Simulation summary

Task: estimate the r2SCAN with HSE06 band edges result for a F-for-O substitution in ordered PbZr0.5Ti0.5O3 [No. 160] (9b lattice site, (x, y, z) = (0.17, 0.83, 0.29), growth limit where this defect forms most easily) (remark: further charges may be stable).
Answer: formation energy with Fermi level at valence band top (charge +1) -2.00 eV and formation energy with Fermi level at valence band top (charge 0) 1.26 eV

Task: estimate the r2SCAN+U result for the Sn2MnBa3O9(10-10) surface [No. 164] (top layer a half layer of O, then BaSnO, 2 O and BaSnO, from the bulk band edges).
Answer: electron affinity 5.40 eV

Task: estimate the HSE06 result for a defect pair of a Ga-for-Mg substitution and a Ti-for-Mg substitution in rock-salt magnesium oxide.
Answer: binding energy (positive if they attract) (Ga_Mg(+1) + Ti_Mg(+2) → Ga_Mg–Ti_Mg(+3)) -0.87 eV, binding energy (positive if they attract) (Ga_Mg(+1) + Ti_Mg(+1) → Ga_Mg–Ti_Mg(+2)) -0.41 eV, binding energy (positive if they attract) (Ga_Mg(+1) + Ti_Mg(0) → Ga_Mg–Ti_Mg(+1)) -0.01 eV and binding energy (positive if they attract) (Ga_Mg(-1) + Ti_Mg(0) → Ga_Mg–Ti_Mg(-1)) 0.23 eV

Q: What does CCSD(T) embedded in RPA+ give for migration of the Zn interstitial in hexagonal boron nitride (neutral) (remark: this method missed its lab check)?
A: The migration barrier (within the (0 0 1) plane) is 0.11 eV.